Relaxed structures from a DFT study of these cases:
- Al on Ga's site with added H near the interface of amorphous Al2O3 on amorphous InGaZnO4
- Al on Ga's site near the interface of amorphous Al2O3 on amorphous InGaZnO4

They can include metastable forms and reference structures, such as a clean host or a free molecule. Learned potentials proposed many of the starting structures, and made any amorphous part.

A periodic cell (Al53Ga19HIn20O158Zn20, charge +1), relaxed in HSE06:
271
Lattice="11 0 0 0 11 0 0 0 25.6374" pbc="T T T"
Ga 8.323 3.795 0.086
O 0.265 9.873 0.216
O 7.548 9.393 0.278
In 2.642 3.971 0.477
O 5.692 7.178 0.629
Zn 3.535 0.547 0.719
Zn 6.517 10.873 0.787
O 9.007 5.231 1.054
Ga 5.698 5.293 1.089
In 10.958 6.096 1.118
In 3.593 7.527 1.078
O 1.397 7.66 1.089
In 9.414 9.052 1.081
O 5.817 3.159 1.228
O 3.851 5.4 1.322
H 8.853 1.777 1.371
O 2.941 2.227 1.64
O 9.097 2.689 1.563
Zn 0.152 2.824 1.616
O 3.328 9.751 1.583
O 0.293 0.907 1.68
Zn 1.46 9.583 1.802
O 5.411 0.407 2.223
O 0.857 4.464 2.224
O 9.686 7.467 2.517
Al 5.813 2.072 2.58
O 8.855 10.498 2.577
O 6.41 5.58 2.859
Zn 8.441 5.751 2.873
O 4.366 7.717 3.095
Ga 10.436 0.24 3.152
Ga 2.91 2.013 3.452
O 0.455 9.669 3.494
In 4.303 9.893 3.472
O 7.235 1.843 3.566
Zn 8.849 2.814 3.627
O 1.157 6.704 3.712
O 4.692 2.629 3.851
Ga 10.793 7.902 3.945
Zn 5.04 4.683 4
Ga 1.366 4.852 3.979
O 2.911 0.334 4.134
O 9.233 4.544 4.232
Zn 2.97 7.097 4.303
In 6.099 7.391 4.291
O 6.164 9.465 4.283
O 10.128 1.492 4.432
O 1.707 2.985 4.389
In 7.61 10.917 4.38
O 3.243 5.152 4.574
Zn 1.65 10.113 5.027
O 7.94 6.973 5.079
O 3.067 8.824 5.159
O 6.22 4.14 5.498
Ga 5.653 2.382 5.561
Zn 0.127 2.781 5.657
O 10.694 8.072 5.732
O 8.903 10.175 5.826
O 0.81 4.84 5.857
O 6.655 0.948 6.013
In 8.24 5.053 5.952
O 5.119 6.819 6.104
In 2.745 3.993 6.347
O 4.087 2.274 6.562
Zn 0.315 6.486 6.705
In 8.758 8.238 6.693
O 0.977 10.675 6.771
In 3.971 8.276 6.965
In 9.938 0.412 7.117
Zn 2.742 0.864 7.103
O 9.725 2.516 7.12
O 1.469 2.494 7.191
O 4.245 10.367 7.347
Zn 5.629 5.39 7.406
O 9.435 6.263 7.373
O 1.84 7.582 7.592
O 7.429 4.458 7.784
O 7.039 8.811 7.817
In 6.412 10.84 7.765
Ga 0.921 9.173 7.877
O 3.971 4.47 7.956
O 8.373 0.401 8.52
In 8.039 2.588 8.543
Ga 4.35 2.71 8.538
O 10.192 8.927 8.468
O 6.029 1.916 8.638
In 0.226 3.055 8.79
Zn 8.55 5.552 9.01
O 3.305 1.153 9.087
O 4.231 8.299 9.069
Ga 3.896 10.191 9.235
O 10.89 1.002 9.311
O 5.912 6.09 9.303
O 1.994 9.717 9.344
O 9.446 3.849 9.638
Zn 2.271 7.545 9.585
In 6.319 8.136 9.657
O 5.662 10.418 9.899
Zn 1.61 0.507 10.005
O 1.622 3.923 10.019
Ga 9.991 7.976 10.084
O 8.325 7.111 10.208
O 4.472 3.42 10.367
Ga 4.699 5.278 10.398
O 0.472 6.962 10.402
In 9.345 0.255 10.516
Zn 6.008 1.372 10.565
O 7.929 1.791 10.697
O 3.2 6.391 10.796
Ga 2.814 3.029 11.182
O 9.746 9.39 11.299
O 2.081 1.413 11.603
In 1.187 5.365 11.628
In 9.144 3.105 11.716
O 3.41 9.344 11.836
Zn 7.504 6.393 11.983
Ga 4.226 7.506 11.999
O 5.92 8.446 11.985
O 5.415 5.917 12.053
O 5.2 1.233 12.28
O 10.951 3.711 12.3
Zn 5.041 10.325 12.334
O 10.085 1.041 12.471
O 2.805 4.224 12.546
O 8.093 4.673 12.477
Ga 0.884 1.249 12.963
Ga 9.807 8.94 13.105
O 8.302 7.803 13.251
Ga 2.294 9.119 13.311
O 0.544 8.29 13.429
Zn 4.336 4.868 13.454
O 3.249 7.366 13.524
Ga 5.954 2.031 13.707
O 0.582 5.635 13.658
O 7.817 2.215 13.78
Ga 6.686 8.466 13.81
O 1.507 10.76 13.856
O 5.876 3.832 14.037
Al 0.055 4.018 14.101
Al 7.729 4.106 14.103
O 6.259 10.218 14.079
O 0.832 2.422 14.332
O 9.519 10.009 14.572
Al 0.643 7.004 14.665
In 9.291 1.111 14.804
O 9.416 3.848 14.867
O 7.446 5.613 15.08
O 3.085 9.253 15.101
O 5.727 7.633 15.245
O 4.119 5.712 15.349
Al 3.627 7.528 15.334
O 5.333 1.471 15.395
O 10.192 7.277 15.612
Al 1.911 10.463 15.602
Al 6.182 10.947 15.686
O 3.058 3.4 15.794
O 1.968 6.786 15.759
Al 5.81 5.731 15.857
O 0.675 4.262 16.023
Al 9.822 9.019 16.049
Al 1.383 2.517 16.065
Al 2.45 5.055 16.073
Al 8.634 6.525 16.072
O 7.824 0.335 16.233
O 2.223 1 16.299
Al 4.59 2.786 16.407
O 8.178 8.29 16.352
O 0.46 9.696 16.365
O 10.493 1.889 16.478
Al 9.792 3.59 16.68
O 5.728 4.136 16.796
O 5.528 9.772 16.81
Al 6.51 8.246 16.949
O 8.93 5.171 17.209
O 8.058 2.839 17.256
O 3.959 7.684 17.294
O 6.657 6.421 17.385
Al 7.271 4.361 17.631
O 2.729 10.188 17.721
Al 7.892 1.179 17.785
O 2.514 5.216 17.843
O 4.275 1.953 17.917
Al 4.183 9.33 17.853
O 1.528 2.59 18.045
Al 2.627 1.06 18.135
Al 0.99 9.602 18.075
Al 2.732 6.882 18.326
O 10.324 3.532 18.493
O 1.378 7.961 18.544
O 10.194 9.111 18.548
Al 10.883 1.807 18.646
Al 1.165 4.311 18.65
O 6.476 0.561 18.655
O 6.742 8.521 18.728
O 0.857 0.223 18.835
O 9.315 0.838 18.764
O 0.133 5.754 18.911
Al 9.465 5.065 19.221
Al 7.219 6.812 19.158
O 7.462 4.779 19.339
O 8.957 6.852 19.329
Al 10.708 7.454 19.262
Al 5.097 1.529 19.454
O 4.562 9.378 19.64
Al 9.49 10.316 19.64
Al 6.385 10 19.797
O 3.363 0.89 19.883
O 3.484 6.749 19.933
O 1.923 4.244 20.331
O 5.954 2.86 20.405
O 5.971 6.431 20.375
O 0.465 1.934 20.452
O 8.005 10.175 20.495
Al 0.957 0.215 20.726
Al 4.854 7.795 20.738
Al 6.154 4.668 20.78
O 2.047 9.774 20.84
O 5.617 0.401 20.912
O 9.775 4.691 20.942
Al 3.73 10.463 20.943
O 0.125 7.496 20.979
Al 2.972 5.489 21.055
O 10.433 10.385 21.082
Al 1.33 3.016 21.468
O 6.193 8.835 21.474
Al 6.583 1.762 21.725
O 4.391 4.588 21.668
Al 0.073 5.795 21.787
Al 1.662 8.177 21.753
O 3.616 8.288 21.986
O 1.845 6.306 22.129
Al 7.625 9.608 22.113
O 8.242 2.326 22.222
O 7.181 4.836 22.3
Al 8.876 4.175 22.387
O 0.993 0.457 22.549
O 2.701 2.441 22.505
O 0.502 4.016 22.618
O 3.865 10.933 22.74
Al 4.157 3.343 22.911
Al 10.61 10.211 22.858
O 9.824 6 23.032
O 9.066 9.055 22.97
O 7.125 0.118 23.076
O 5.598 2.325 23.107
Al 2.465 0.842 23.314
O 0.765 8.836 23.266
O 5.069 6.534 23.585
Al 4.154 7.981 23.617
Al 8.456 1.388 23.746
Al 6.573 5.759 23.689
Al 5.382 10.893 23.663
Al 9.301 7.461 23.75
O 9.927 0.446 24.146
O 9.335 3.7 24.13
O 7.608 7.134 24.181
O 5.402 9.183 24.225
Al 0.111 3.901 24.294
O 4.098 3.464 24.677
O 2.849 8.073 24.759
O 2.142 0.529 24.976
Al 1.052 8.372 24.996
O 7.536 2.055 25.123
Al 5.738 2.633 25.063
O 6.643 4.624 25.101
Al 6.547 8.168 25.141
O 5.208 0.798 25.19
O 1.041 5.06 25.23
O 10.258 7.644 25.237
O 0.475 2.508 25.295
Al 0.402 0.696 25.446

A periodic cell (Al53Ga19HIn20O158Zn20, charge +1), relaxed in HSE06:
271
Lattice="11 0 0 0 11 0 0 0 25.6374" pbc="T T T"
Ga 8.312 3.817 0.026
O 0.253 9.848 0.195
In 2.667 3.936 0.48
O 7.542 9.243 0.455
O 5.634 7.154 0.64
Zn 3.599 0.492 0.701
O 9.028 5.222 1.029
In 9.475 8.956 1.032
Ga 5.673 5.265 1.078
In 10.976 6.056 1.094
In 3.562 7.502 1.095
O 1.371 7.647 1.09
O 5.788 3.167 1.221
H 8.78 1.796 1.284
O 3.828 5.375 1.394
O 9.062 2.684 1.53
O 2.91 2.189 1.641
Zn 0.123 2.812 1.579
O 3.29 9.702 1.607
O 0.244 0.887 1.655
Zn 1.429 9.584 1.788
Zn 6.818 10.253 1.874
O 5.312 0.366 2.205
O 0.814 4.44 2.243
Al 5.762 2.023 2.526
O 9.692 7.428 2.525
O 8.789 10.437 2.568
Zn 8.441 5.721 2.821
O 6.409 5.584 2.861
Ga 10.38 0.228 3.105
O 4.36 7.716 3.134
Ga 2.87 1.991 3.447
O 7.182 1.79 3.538
Zn 8.777 2.821 3.548
O 0.404 9.666 3.484
In 4.241 9.881 3.495
O 1.172 6.693 3.745
O 4.663 2.604 3.829
Ga 10.791 7.875 3.946
O 6.342 9.492 3.867
Zn 5.013 4.661 3.962
Ga 1.338 4.829 3.983
O 2.873 0.327 4.178
O 9.183 4.523 4.217
In 6.127 7.39 4.231
Zn 2.986 7.065 4.349
O 9.992 1.444 4.398
O 1.646 2.944 4.391
In 7.704 10.995 4.539
O 3.218 5.109 4.585
Zn 1.601 10.083 5.025
O 7.922 6.995 5.118
O 3.068 8.829 5.174
Ga 5.602 2.367 5.534
O 6.184 4.122 5.487
Zn 0.064 2.714 5.643
O 10.694 8.066 5.736
O 0.768 4.807 5.856
In 8.21 5.05 5.935
O 8.917 10.171 5.948
O 6.572 0.914 6.037
O 5.122 6.842 6.068
In 2.699 3.954 6.344
O 4.053 2.249 6.558
Zn 0.306 6.463 6.691
In 8.756 8.214 6.733
O 0.986 10.644 6.79
In 3.969 8.257 6.989
Zn 2.731 0.829 7.097
O 9.701 2.459 7.136
O 1.427 2.457 7.189
In 9.97 0.359 7.281
Zn 5.602 5.375 7.373
O 9.431 6.247 7.375
O 4.243 10.342 7.37
O 1.847 7.547 7.593
O 7.417 4.452 7.769
O 7.018 8.806 7.836
In 6.389 10.839 7.834
O 3.946 4.456 7.934
Ga 0.93 9.131 7.874
Ga 4.324 2.7 8.527
O 10.195 8.93 8.475
O 8.335 0.388 8.595
O 6.011 1.921 8.643
In 8.022 2.588 8.553
In 0.213 3.053 8.791
Zn 8.533 5.546 9.005
O 3.282 1.141 9.082
O 4.226 8.287 9.092
O 10.86 0.986 9.335
O 5.893 6.072 9.279
Ga 3.878 10.177 9.264
O 1.98 9.696 9.353
O 9.436 3.849 9.633
Zn 2.261 7.532 9.598
In 6.311 8.111 9.672
O 5.632 10.434 9.936
Zn 1.593 0.49 10.005
O 1.612 3.919 10.013
Ga 9.983 7.983 10.101
O 8.318 7.109 10.204
O 4.458 3.409 10.357
Ga 4.692 5.268 10.395
O 0.461 6.963 10.403
In 9.306 0.27 10.583
Zn 5.974 1.419 10.583
O 7.903 1.824 10.723
O 3.192 6.379 10.8
Ga 2.801 3.024 11.181
O 9.738 9.392 11.317
O 2.062 1.409 11.593
In 1.188 5.368 11.633
In 9.139 3.129 11.724
O 3.414 9.343 11.828
O 5.412 5.913 12.04
Zn 7.496 6.405 11.996
Ga 4.227 7.502 11.997
O 5.927 8.437 11.979
O 5.18 1.242 12.295
O 10.95 3.721 12.297
Zn 5.051 10.327 12.322
O 10.079 1.05 12.491
O 2.807 4.223 12.539
O 8.088 4.689 12.482
Ga 0.887 1.248 12.974
Ga 9.812 8.936 13.128
O 8.303 7.807 13.254
Ga 2.301 9.121 13.31
O 0.55 8.29 13.428
Zn 4.331 4.868 13.459
O 3.254 7.366 13.52
Ga 5.952 2.038 13.714
O 0.585 5.643 13.657
O 7.816 2.222 13.781
Ga 6.69 8.473 13.82
O 1.515 10.761 13.856
O 5.876 3.839 14.034
Al 0.061 4.026 14.104
Al 7.729 4.113 14.108
O 6.264 10.226 14.072
O 0.858 2.441 14.32
O 9.523 10.008 14.587
Al 0.645 7.01 14.672
In 9.285 1.11 14.809
O 9.419 3.858 14.86
O 7.446 5.623 15.077
O 3.099 9.259 15.09
O 5.727 7.639 15.241
O 4.125 5.717 15.346
Al 3.637 7.535 15.333
O 5.337 1.476 15.397
O 10.196 7.284 15.621
Al 1.928 10.466 15.606
Al 6.184 10.951 15.687
O 3.065 3.408 15.789
O 1.977 6.793 15.756
Al 5.815 5.737 15.86
O 0.68 4.269 16.014
Al 1.389 2.522 16.059
Al 2.455 5.06 16.07
Al 8.634 6.531 16.075
Al 9.829 9.026 16.078
O 7.826 0.336 16.232
O 2.233 1.009 16.291
O 8.177 8.296 16.345
Al 4.593 2.792 16.408
O 0.474 9.701 16.358
O 10.496 1.894 16.451
Al 9.794 3.589 16.675
O 5.734 4.141 16.794
O 5.53 9.775 16.806
Al 6.514 8.253 16.953
O 8.062 2.839 17.249
O 8.931 5.171 17.203
O 3.964 7.691 17.288
O 6.661 6.43 17.381
Al 7.276 4.359 17.633
O 2.737 10.193 17.705
Al 7.899 1.181 17.785
O 2.52 5.221 17.838
O 4.279 1.957 17.912
Al 4.19 9.335 17.858
O 1.53 2.595 18.036
Al 2.633 1.066 18.133
Al 0.999 9.612 18.068
Al 2.734 6.89 18.317
O 10.328 3.531 18.483
O 1.376 7.967 18.525
O 10.189 9.12 18.519
O 6.481 0.563 18.644
Al 1.171 4.315 18.647
Al 10.894 1.813 18.664
O 6.755 8.53 18.726
O 0.87 0.229 18.83
O 9.327 0.842 18.76
O 0.137 5.756 18.897
Al 9.469 5.067 19.213
Al 7.224 6.817 19.157
Al 10.712 7.459 19.245
O 7.469 4.789 19.335
O 8.964 6.857 19.317
Al 5.105 1.536 19.448
O 4.57 9.386 19.638
Al 9.495 10.319 19.639
Al 6.393 10.007 19.799
O 3.367 0.899 19.879
O 3.481 6.764 19.923
O 1.932 4.245 20.321
O 5.96 2.872 20.382
O 5.97 6.438 20.364
O 0.484 1.936 20.454
O 8.012 10.187 20.503
Al 0.984 0.217 20.727
Al 4.855 7.801 20.739
Al 6.148 4.675 20.779
O 2.073 9.779 20.832
O 5.621 0.414 20.896
O 9.788 4.676 20.924
Al 2.972 5.501 21.042
O 0.138 7.507 20.955
Al 3.757 10.482 20.953
O 10.456 10.386 21.069
Al 1.355 3.017 21.471
O 6.196 8.841 21.466
O 4.388 4.603 21.645
Al 6.568 1.782 21.725
Al 1.675 8.182 21.739
Al 0.077 5.8 21.766
O 3.62 8.276 21.991
O 1.844 6.313 22.116
Al 7.612 9.623 22.123
O 8.245 2.315 22.213
O 7.188 4.849 22.289
Al 8.875 4.171 22.368
O 2.717 2.442 22.519
O 1.017 0.457 22.55
O 0.528 4.032 22.606
O 3.895 10.918 22.747
Al 10.621 10.218 22.845
Al 4.16 3.379 22.913
O 9.809 6.025 22.977
O 9.065 9.072 22.968
O 7.101 0.114 23.099
O 5.615 2.406 23.081
O 0.773 8.84 23.249
Al 2.497 0.831 23.332
O 5.067 6.522 23.571
Al 4.157 7.968 23.622
Al 8.421 1.365 23.741
Al 6.579 5.769 23.682
Al 9.289 7.465 23.718
Al 5.378 10.872 23.764
O 9.919 0.442 24.132
O 9.363 3.755 24.104
O 7.601 7.157 24.18
Al 0.132 3.891 24.276
O 5.398 9.156 24.258
O 4.113 3.538 24.672
O 2.844 8.04 24.761
O 2.128 0.496 24.985
Al 5.716 2.589 25.048
Al 1.06 8.349 24.968
O 5.086 0.889 25.137
O 7.532 2.134 25.065
O 6.657 4.686 25.12
O 1.072 5.029 25.232
O 10.286 7.598 25.19
Al 6.527 8.148 25.182
O 0.465 2.492 25.278
Al 0.39 0.682 25.415
